## Ru₂PtNi (space group Pmmm, no. 47)
DFT-r2SCAN results
density of states within about 0.2 eV of the Fermi level: 1.359 states/eV per atom
mean Fermi velocity: 3.108 10⁵ m/s

## CoNiGeSi (1 0 0) (space group P2₁, no. 4), 13.5 Å thick
DFT-r2SCAN results
density of states within about 0.2 eV of the Fermi level: 0.406 states/eV per atom

## ScVB₂ (0 1 0) (space group P2₁/m, no. 11), 6.1 Å thick
DFT-PBEsol results
density of states within about 0.2 eV of the Fermi level: 0.719 states/eV per atom

## Zr₂CN (space group R-3m, no. 166)
DFT-r2SCAN results
density of states within about 0.2 eV of the Fermi level: 0.248 states/eV per atom

## WP2 (space group Cmc21), (010) surface, 16.6 Å film
revPBE results
density of states within about 0.2 eV of the Fermi level: 0.306 states/eV per atom

## Hf2TeSe3 (space group P-3m1), sheet, 2 layers
DFT (LDA) results
remark: doubtful
density of states within about 0.2 eV of the Fermi level: 0.119 states/eV per atom

## WC-type molybdenum monocarbide (11-20), 4.4 Å thick
DFT-PBEsol results
density of states within about 0.2 eV of the Fermi level: 0.659 states/eV per atom

## CoNiIn₂ (1 1 0) (space group P4/mmm, no. 123), 4.4 Å thick
DFT-r2SCAN results
density of states within about 0.2 eV of the Fermi level: 0.576 states/eV per atom
spin polarisation near the Fermi level: -12.81 %
largest spin moment on one atom: 1.772 μB

## TaNbWC₃ (space group I4mm, no. 107)
DFT (LDA) results
density of states within about 0.2 eV of the Fermi level: 0.378 states/eV per atom

## TiVSi₄ (0 1 0) (space group P2₁/m, no. 11), 7.1 Å thick
LDA (VWN) results
density of states within about 0.2 eV of the Fermi level: 0.555 states/eV per atom

## HfNbCN (space group P3m1)
DFT-PBE results
density of states within about 0.2 eV of the Fermi level: 0.167 states/eV per atom
mean Fermi velocity: 4.982 10⁵ m/s

## Fe₂CoAu (space group Pmmm, no. 47)
DFT (LDA) results
density of states within about 0.2 eV of the Fermi level: 0.832 states/eV per atom
mean Fermi velocity: 3.093 10⁵ m/s
spin polarisation near the Fermi level: -55.87 %
largest spin moment on one atom: 2.624 μB

## zinc tin nitride (11-20) (space group P-6m2, no. 187), 5.4 Å thick
DFT (LDA) results
density of states within about 0.2 eV of the Fermi level: 0.303 states/eV per atom

## GST124 (space group R-3m, no. 166)
DFT-r2SCAN results
remark: doubtful
density of states within about 0.2 eV of the Fermi level: 0.314 states/eV per atom

## B20 NiSi (space group P213), (001) surface, 9.0 Å film
DFT-PBEsol results
density of states within about 0.2 eV of the Fermi level: 0.339 states/eV per atom

## tetratantalum hafnium pentacarbide (space group C2/m, no. 12)
AM05 results
density of states within about 0.2 eV of the Fermi level: 0.271 states/eV per atom

## delta′-niobium nitride
optB88-vdW results
density of states within about 0.2 eV of the Fermi level: 0.203 states/eV per atom
mean Fermi velocity: 4.457 10⁵ m/s

## MoN (space group P63/mmc), (10-10) surface, 12.4 Å film
DFT-r2SCAN results
density of states within about 0.2 eV of the Fermi level: 0.502 states/eV per atom

## L12 PtFe3 (space group Pm-3m), (111) surface, 8.6 Å film
DFT (LDA) results
remark: doubtful
density of states within about 0.2 eV of the Fermi level: 1.315 states/eV per atom

## CuCrBr₄ (space group P2/m, no. 10), nanosheet, 1-layer slab
vdW-DF2 results
density of states within about 0.2 eV of the Fermi level: 0.679 states/eV per atom
spin polarisation near the Fermi level: 90.82 %
largest spin moment on one atom: 3.339 μB

## TaSiC₂ (11-20) (space group R3m, no. 160), 4.8 Å thick
optB88-vdW results
density of states within about 0.2 eV of the Fermi level: 0.275 states/eV per atom

## calcium diazenide (1 0 0) (space group I4/mmm, no. 139), 7.2 Å thick
DFT-PBE results
density of states within about 0.2 eV of the Fermi level: 0.485 states/eV per atom

## Heusler FeCo₂Si (1 1 0), 7.8 Å thick
DFT-PBEsol results
density of states within about 0.2 eV of the Fermi level: 0.619 states/eV per atom
spin polarisation near the Fermi level: -17.63 %
largest spin moment on one atom: 2.865 μB

## α-Sr₂VO₄ (0 0 1) (space group I4/mmm, no. 139), 12.6 Å thick
AM05 results
density of states within about 0.2 eV of the Fermi level: 0.353 states/eV per atom
spin polarisation near the Fermi level: 81.88 %
largest spin moment on one atom: 0.663 μB